Calculated properties

DFT-PBEsol run on orthorhombic SnZnSiO5 in Amm2, orthorhombic, neutral Zn antisite on the Sn site, 48-site supercell finished: total spin magnetic moment of the cell = 2 μ_B, max. atomic spin moment m_s = 0.408 μ_B
DFT-PBEsol run on SiO2 in P6322, Sb substituting for Si, 1 in 12 finished: total spin magnetic moment of the cell = 1.001 μ_B, max. atomic spin moment m_s = 0.242 μ_B
DFT (LDA) run on Ga2SeS in R-3m, Cl substituting for S, 1 in 8 (remark: doubtful: the moment doesn't fit the electron count, so bands are partly filled on this k-mesh) finished: total spin magnetic moment of the cell = 0.630 μ_B, max. atomic spin moment m_s = 0.125 μ_B
DFT (LDA) run on rhombohedral ordered Cd0.5Zn0.5Se0.75Te0.25 in R3m, rhombohedral, Cu-for-Cd substitution (site 1 of 2), sublattice concentration 1/8 (remark: doubtful: the moment doesn't fit the electron count, so bands are partly filled on this k-mesh) finished: total spin magnetic moment of the cell = 0.540 μ_B, max. atomic spin moment m_s = 0.144 μ_B